With PBEsol, we obtain for Mg4Sn2S3Se3 (Cm) a density of 4.369 g/cm³, a mean distance to the nearest neighbour of 2.688 Å, a lattice constant a of 20.24 Å, a lattice constant b of 3.902 Å, a lattice constant c of 6.814 Å and a β of the conventional cell of 109.4 °.